DFT results

HfTiC [R3m], (11-20) surface, 6.3 Å film / DFT-PBEsol / average nearest-neighbor distance ⟨dNN⟩ 2.080 Å / height difference between the highest and lowest nuclei in the film 4.753 Å / closest atom–atom distance 2.002 Å
LiB₄Ge [Pmmm], Pb_Li center, site fraction 1/4 / DFT-PBE / energy of substitution 2.25 eV
GaAl₄P₅ [I-4] / SevenNet-l3i5+D3(BJ) (machine-learned potential) / volume 20.2 Å^3/atom
CoPd [Pmmm], (110) surface, 4.2 Å film / DFT-r2SCAN / density of states within about 0.2 eV of the Fermi energy 0.765 states/eV per atom / spin polarisation of the electronic states near the Fermi level -56.87 % / largest local magnetic moment (spin contribution) 2.191 Bohr magnetons
HfZr [P-6m2], (11-20) surface, 7.9 Å film / DFT-PBEsol (remark: doubtful) / density of states within about 0.2 eV of the Fermi energy 0.937 states/eV per atom
InN (indium mononitride), neutral Inᵢ center, periodic cell with 36 atoms / DFT-PBE / calculated electronic gap between occupied and empty levels 0.000 eV
Sr2TiSnO6 [I4/m], (100) surface, 8.4 Å film / DFT-PBEsol / ionisation energy 6.24 eV
Ni [Fm-3m] / DFT-r2SCAN / net spin moment 0.72 μ_B/atom; vs experimental value: saturation moment per atom 0.6 μB (bulk)
InAlNSb [R3m], Si_N center, site fraction 1/7 / DFT (LDA) / a 3.890 Å / lattice parameter c 19.80 Å / mean shortest interatomic distance from the doping site 2.362 Å / relative variation of the volume per atom 3.650 %
Pb₆SeS₂Te₃ [Cm] / DFT-r2SCAN / crystallographic density Dx 7.806 g cm⁻³ / average nearest-neighbor distance ⟨dNN⟩ 2.997 Å / a 23.08 Å / b-axis lattice constant 4.447 Å / lattice parameter c 7.765 Å / angle β between the conventional lattice vectors a and c 109.2 deg
In3NAsSb [P3m1], (11-20) surface, 4.2 Å film / DFT-PBEsol / ionisation energy 5.19 eV
GeSiN2O [Cm], neutral O vacancy (next to 2 Ge), 30-atom cell / DFT-PBE / average outward movement of the atoms coordinating the defect site -0.263 Å / displacement d_max of the most displaced host atom 0.294 Å
MoP [P3m1], neutral P interstitial, 36-atom cell / r²SCAN+rVV10 / density of states within about 0.4 eV of the Fermi energy 0.378 states/eV per atom
LaAu, (110) surface slab, approximately 10 Å thick, with Y on the outermost La sites / DFT-PBE / density of states within about 0.2 eV of the Fermi energy 0.836 states/eV per atom
ZnTe (zinc telluride), (10-10) surface slab, approximately 11 Å thick, with S on the outermost Te sites / WC / calculated lowest direct bandgap 1.332 eV
α-calcium difluoride, neutral Hᵢ center, 24-atom cell, Ca-rich growth conditions / DFT-r2SCAN / E_form 2.51 eV
WC-type niobium(III) nitride (11-20) surface, 5.9 Å thin film / DFT-PBE (remark: doubtful: it includes the strain energy of another functional's geometry) / surface energy γ 2.85 J/m^2
MnFePdNi5 [Amm2] / PW91 / density of states within about 0.4 eV of the Fermi energy 0.803 states/eV per atom / spin polarisation of the electronic states near the Fermi level -30.04 % / largest local magnetic moment (spin contribution) 3.356 Bohr magnetons
Pd3Ru2PtSi3 [Amm2] / DFT-PBEsol / volume 14.0 Å^3/atom
zinc-blende GaSb [F-43m], (110) surface, 4.4 Å film / DFT (LDA) (remark: doubtful: it includes the strain energy of another functional's geometry) / surface energy γ 0.56 J/m^2
InGaSe₃ [R3c], Ge_Ga center, 25% Ge doping / DFT-PBE / density of states within about 0.4 eV of the Fermi energy 0.156 states/eV per atom
RuNi [R-3m] / DFT-PBE (remark: doubtful: it includes the strain energy of another functional's geometry) / E_f 0.19 eV per atom
Hf₂SnS₆, neutral Sn_S center (next to 2 Hf and 1 Sn) in a sheet, periodic cell with 27 atoms / DFT-PBEsol (remark: doubtful: the k-points may have missed a band edge, or a crossing of bands) / ionisation energy 5.51 eV
CrGaO3 [R32], neutral Ga-on-Cr antisite, 40-atom cell / DFT-PBE / total magnetic moment per cell 3 Bohr magnetons / largest local magnetic moment (spin contribution) 2.631 Bohr magnetons
Sc₄Y₃N₇ [C2/m], neutral Vac_Y center (site 2 of 2), periodic cell with 42 atoms / DFT-r2SCAN / average outward movement of the atoms coordinating the defect site 0.161 Å / displacement d_max of the most displaced host atom 0.175 Å
LiNbO3-type lithium metatantalate, W_Ta center, site fraction 1/8 / DFT-PBEsol / a 5.148 Å / lattice parameter c 13.75 Å / avg. dopant–NN distance (6 neighbors) 1.947 Å / relative variation of the volume per atom -0.065 %
Hf₆SnSiO₁₆ [C2/m] / SevenNet-0 (machine-learned potential) / vt (polycrystal) 3.322 km/s / Debye temperature derived from elastic moduli 481.3 K
MoSeTe [Pm] / rev-vdW-DF2 / density of states within about 0.4 eV of the Fermi energy 0.350 states/eV per atom
RuIr (11-20) surface [P-6m2], 9.6 Å thin film / DFT (LDA) / work function φ 5.10 eV
vacancy-ordered double perovskite cesium hexabromostannate(IV) [Fm-3m], (111)-oriented surface, 12.5 Å thin film / DFT-r2SCAN / surface energy γ 0.08 J/m^2
monoclinic HfO2 [P21/c] / DFT-r2SCAN (remark: doubtful: it includes the strain energy of another functional's geometry) / E_f -3.80 eV per atom; vs experimental value: formation enthalpy -1144.7 kJ/mol (monoclinic, 298 K)
Mg2TiGeO6 [R3] / DFT-PBEsol / static dielectric constant ε0 17.4